First-principles data

- magnesium vanadium oxide (MgVO3) (Cmcm, No. 63), Ni_V defect, 25% Ni-doped: DFT-r2SCAN (remark: doubtful) largest spin moment on one atom 1.849 μB
- vanadium hafnium tantalum oxide (VHfTaO6) (P42nm, No. 102), (100) slab, slab thickness = 7.1 Å: DFT-r2SCAN largest spin moment on one atom 1.599 μB
- t-lanthanum orthoniobate, Re_Nb defect, site fraction 1/8: DFT-r2SCAN (remark: doubtful) largest spin moment on one atom 0.930 μB
- C-type lanthanum sesquioxide, W_La defect (site 1 of 2), site fraction 1/16: mBEEF (remark: doubtful: differences from other cells or methods may come from unequal k-meshes, smearings or other settings) largest spin moment on one atom 2.177 μB
- scandium vanadium oxide (Sc2V2O7) (C2/m, No. 12): LDA+U largest spin moment on one atom 1.055 μB
- cobalt tin fluoride (CoSnF6) (R-3, No. 148): DFT-r2SCAN largest spin moment on one atom 2.708 μB
- vanadium chromium tin telluride (V3CrSnTe8) (R3m, No. 160): DFT-HSE06 largest spin moment on one atom 3.458 μB
- cesium chromium telluride (Cs4CrTe4) (I-42m, No. 121), (110) slab, slab thickness = 21.2 Å: DFT-r2SCAN largest spin moment on one atom 2.771 μB
- lanthanum iron aluminum oxide (La2FeAlO6) (R-3, No. 148): MS2 (remark: not the ground state) largest spin moment on one atom 0.828 μB
- calcium vanadium oxide (CaV2O5) (P21/m, No. 11): DFT-PBEsol (remark: doubtful: it relaxed to a cell whose proportions differ from the given one's by over 8%) largest spin moment on one atom 0.691 μB
- rubidium nickel oxide (Rb3NiO2) (P41212, No. 92): r2SCAN+rVV10 largest spin moment on one atom 0.843 μB
- Rb2NaErF6 (Fm-3m): mTASK largest spin moment on one atom 2.776 μB
- AlO6SbSr2 (Fm-3m, No. 225), v_Sb^0 defect, supercell size: 40 atoms: LAK largest spin moment on one atom 0.490 μB
- sodium iron oxide (Na4FeO3) (Cc, No. 9): DFT-PBEsol largest spin moment on one atom 3.121 μB
- AsMnOSc (P4/nmm, No. 129): HISS largest spin moment on one atom 4.312 μB
- GeI6Mn2, 2D form: r2SCAN+rVV10 largest spin moment on one atom 4.645 μB
- copper(II) hexafluorozirconate (CuZrF6) (C2/m, No. 12), (100) slab, slab thickness = 8.6 Å: r2SCAN+rVV10 largest spin moment on one atom 0.812 μB
- manganese silver indium telluride (MnAgIn2Te4) (I-42m, No. 121): DFT-HSE06 largest spin moment on one atom 4.412 μB
- KUF6 (R-3), (11-20) surface, 11.5 Å film: EV93 largest spin moment on one atom 1.075 μB
- cupric molybdate-III: AM05 (remark: not the ground state) largest spin moment on one atom 0.001 μB
- Rh2O3(II)-type Fe2O3 (Pbcn), (100) surface, 6.9 Å film: DFT-HSE06 largest spin moment on one atom 4.158 μB
- BaMoF6 (R-3), (11-20) surface, 15.9 Å film: DFT-r2SCAN largest spin moment on one atom 1.359 μB
- Ba2MnO2S4U (I4/mmm, No. 139): optB88-vdW+U largest spin moment on one atom 4.479 μB
- tetragonal double perovskite barium holmium tantalate: DFT-r2SCAN largest spin moment on one atom 3.881 μB